First-principles data

Task: estimate the PBEsol on HSE06 geometries result for an O vacancy (charge 0; 4.4 Å into the amorphous Al2O3 from the interface; nearest its centre are Al at 1.7 Å, Al at 1.9 Å and Al at 1.9 Å) in a stack of a-Al₂O₃/β-Ga₂O₃(2̄01) (remark: atoms' shifts narrowly missed their lab check; one small model of the interface; the glass has partly ordered).
Answer: initial-state Al 2p core-electron binding energy shift (ΔCEBE) induced by the defect on one atom lying 3.6 Å from its centre, the higher in value of 2 classes at that radius 0.06 eV and defect-induced initial-state O 1s core-level shift for one atom 3.6 Å from the defect center -0.01 eV